Simulation summary

HSE06 (partly with r2SCAN force constants) + T-matrix and Boltzmann transport run on wurtzite InN (P63mc), B on In's site, charge +1, 1 unpaired electron, B relaxed off the site, no free-carrier scattering, 1e20 defects/cm³ (remark: the same calculation in r2SCAN missed its lab check on dopants that give free carriers; the defect's scattering is probably a little low; leaves out scattering by the defect's spin or reorientation; from a small supercell, whose images affect the defect strongly) finished: mean phonon-defect scattering rate (0.5 THz) = 0.044 ns⁻¹, mean phonon-defect scattering rate (1 THz) = 0.69 ns⁻¹, mean phonon-defect scattering rate (1.5 THz) = 3.6 ns⁻¹, mean phonon-defect scattering rate (2 THz) = 14 ns⁻¹, mean phonon-defect scattering rate (3 THz) = 67 ns⁻¹, mean phonon-defect scattering rate (4 THz) = 76 ns⁻¹
HSE06 ΔSCF on r2SCAN geometries run on amorphous In-Zn oxide (In:Zn = 5:1), O atom (neighbours In at 2.09 Å (which has 5 O), In at 2.12 Å (5 O), In at 2.24 Å (6 O), In at 2.50 Å (5 O); 2.54 Å from the defect) at interstitial H (charge -1; as H on metal; nearest metals In at 1.8 Å, In at 2.2 Å, In at 2.8 Å, In at 3.0 Å and In at 3.3 Å) (remark: not checked against measurements; a learned potential made the glass; the structure isn't a minimum in HSE06; usually not the lowest form at this charge; without the cell's charged background, about 0.2 eV higher per unit of positive charge) finished: core-level O 1s binding-energy shift (relative to its element's mean in the defect-free film) = -0.23 eV
DFT-r2SCAN run on amorphous In-Ga-Zn-O (In:Ga:Zn = 1:4:1), O atom (bonded to 2 In, 1 Ga and 1 Zn; to 2 In and 1 Ga without the defect; 2.63 Å from the defect) at interstitial H (charge -1; as a hydroxyl; nearest metals Ga at 2.4 Å, Zn at 2.5 Å, Ga at 2.8 Å, In at 2.8 Å and Zn at 3.0 Å) (remark: such values missed their lab check; a learned potential made the glass; metals trap two of the electrons, and in HSE06 such forms are almost never as stable as charge +1) finished: quadrupole coupling C_Q of ¹⁷O = 4.31 MHz, field-gradient asymmetry η = 0.19
DFT-r2SCAN run on zinc blende SiGe (F-43m), O-B pair (O_i–B_Ge), an ordered alloy, charge -1, Cs symmetry, atom: the defect's O, with 1 B and 1 Si as neighbours finished: single-atom (Einstein) wavenumber (stiffest axis, with all other atoms held) = 1016 cm-1, single-atom (Einstein) wavenumber (middle axis, with all other atoms held) = 177 cm-1, single-atom (Einstein) wavenumber (softest axis, with all other atoms held) = 148 cm-1
transition-state theory on RPBE//r2SCAN+rVV10 run on hydroxylated monoclinic HfO2(-111) with 2.3 terminal and 2.3 bridging OH/nm², reaction O-H* + Ga(NMe2)3 → O-Ga(NMe2)2* + HNMe2 (first ligand exchange), periodic surface cell, 1.31 nm² (remark: r2SCAN+rVV10 missed its lab check on barriers; the reference surface relaxed to a lower form; the surface rearranged as it relaxed) finished: log10 of the rate constant of crossing the barrier in s⁻¹ (from the adsorbed state, 100 °C) = 6.6, log10 of the rate constant of crossing the barrier in s⁻¹ (from the adsorbed state, 200 °C) = 8.1, log10 of the rate constant of crossing the barrier in s⁻¹ (from the adsorbed state, 300 °C) = 9.0, log10 of the rate constant of crossing the barrier in s⁻¹ (from the adsorbed state, 400 °C) = 9.7
DFT-r2SCAN run on hexagonal La2O3 (P-3m1), Hf on La's site next to interstitial O, charge -1, C3 but nearly C3v symmetry, atom: the defect's O, with 1 Hf, 7 O and 3 La as neighbours (remark: the structure may be metastable in r2SCAN) finished: single-atom (Einstein) wavenumber (stiffest axis, with all other atoms held) = 669 cm-1, single-atom (Einstein) wavenumber (middle axis, with all other atoms held) = 294 cm-1, single-atom (Einstein) wavenumber (softest axis, with all other atoms held) = 293 cm-1
LAK on r2SCAN geometries run on non-crystalline In-Ga oxide of metal composition In:Ga = 1:2, H atom (of a hydroxyl; nearest O at 1.000 and 1.64 Å; its O has Ga at 1.96 Å (which has 5 O), In at 2.17 Å (6 O), In at 2.64 Å (7 O)) at an O vacancy holding two H (charge +2; as one H on metal and a hydroxyl; the missing O was bonded to 1 In and 2 Ga; nearest metals Ga at 1.9 Å, In at 2.2 Å, Ga at 2.5 Å, Ga at 2.8 Å and Ga at 3.6 Å) (remark: such values missed their lab check, which had only other elements; a learned potential made the glass) finished: quadrupole coupling C_Q of ²H = 0.187 MHz, field-gradient asymmetry η = 0.13
rev-vdW-DF2 run on TaF5* dissociation into TaF4* and F* on Al-terminated Al3Ta(110) with 2.9 preadsorbed I atoms per nm², cell cross-section 1.4 nm^2 (remark: this method missed its lab check on clean surfaces' barriers) finished: reverse activation barrier from the separately adsorbed products = 0.20 eV, energy of the transition state relative to the gas-phase reactant = -2.01 eV, energy of the transition state less that on the clean surface, both relative to the gas = 0.10 eV